r2SCAN+rVV10 gives monoclinic Pt2AuBi8 [C2/m, no. 12] a real dielectric function ε_1(633 nm) of -18 and an imaginary permittivity ε″ at 633 nm of 25.
r2SCAN meta-GGA gives cubic TiTcRhSn [F-43m, no. 216] a real dielectric function ε_1(633 nm) of 24 and an imaginary permittivity ε″ at 633 nm of 30.